4H-silicon carbide [P63mc], Mg_Si–O_C, 4H polytype, charge -1, spin 1/2, on the hexagonal site of C and the quasi-cubic site of Si, about Cs symmetry, nucleus: C with 4 Si at 1.88 to 1.90 Å, 3.57 Å from the atom with the most spin; DD-PBE0 on HSE06 geometries; A_iso(¹³C): 15.7 MHz; anisotropic ¹³C HFC A_aniso (A∥ = A_iso + 2A_aniso): 0.25 MHz; integrated spin magnetization in the atom's Voronoi volume: 0.003 electrons
cubic diamond (carbon), B_C–Mg_C, charge 0, spin 1/2, about Cs symmetry, nucleus: C with 3 C at 1.48 to 1.50 Å and 1 Mg at 1.87 Å, 2.92 Å from the atom with the most spin, mean of 2 alike; DD-PBE0 on HSE06 geometries; A_iso(¹³C): 18.6 MHz; anisotropic ¹³C HFC A_aniso (A∥ = A_iso + 2A_aniso): 11.3 MHz; integrated spin magnetization in the atom's Voronoi volume: 0.091 electrons